Calculated properties

bromine(I) fluoride in P1, no. 1
functional: r2SCAN+rVV10
mean atomic volume: 21.5 Å³/atom